DFT results

According to HSE06+rVV10 on r2SCAN+rVV10 geometries, one gold atom on a suspended hexagonal BN single layer containing a double vacancy (remark: not checked against measurements; leaving the opening costs more) has a through-plane migration barrier across the sheet from the landing site of 0.10 eV. At the PBE0-D3(BJ)//ωB97X-D3(BJ) level, the gas-phase dissociative ionization e⁻ + SnMe3(CH2SiMe3) → SnMe3⁺ + CH2SiMe3 + 2 e⁻ (remark: not checked against measurements) shows a 0 K thermochemical threshold energy of 9.23 eV. According to r2SCAN with half a core hole, an O atom (neighbours Zn at 1.91 Å (which has 4 O), Zn at 1.92 Å (4 O), Zn at 1.97 Å (4 O), Zn at 2.08 Å (4 O)) in amorphous InGaZnO4 (cooled at 270 K/ps) (defect-free, quenched sample 2, 1 eV broadening, energy scale calibrated to ZnO's measured peak) (remark: such values missed their lab check; a learned potential made the glass) has an O K-edge onset energy (σ = 0.25 Mb) of 532.15 eV, an O K-edge XAS intensity-weighted average energy (IWAE, 528–548 eV) of 538.80 eV, an E<sub>peak</sub> (O K-edge XAS, peak 1 of 3) of 535.1 eV, an O K-edge absorption peak energy (2nd of 3 peaks) of 537.9 eV and a photon energy at the 3rd of 3 O K-edge absorption maxima of 545.4 eV. According to RPBE, Ni_3/(2×2)-O/Ru(0001) (θ_O = 0.25 ML, O at hcp sites) (lowest-energy structure found, unreacted with the surface) (remark: the same calculation in r2SCAN+rVV10 missed its lab check; rests on an intact structure that is metastable against reacting with the surface) has an average adatom–adatom binding energy per atom of the cluster, isolated-adatom reference (positive = attractive) of 0.34 eV, an energy required to detach a single atom from the cluster onto the bare surface as an isolated adatom of 0.89 eV, an energy per metal atom referenced to the bulk phase of the metal of 0.76 eV and a per-atom atomisation energy of the adsorbed cluster into gas-phase atoms, leaving the clean slab of 3.37 eV.